DFT results

HLE17 run on Na2AcSbTe4 (space group P2/m, monoclinic) finished: calculated largest Eg near the Fermi energy = 1.215 eV, calculated energy gap between occupied and unoccupied states = 1.215 eV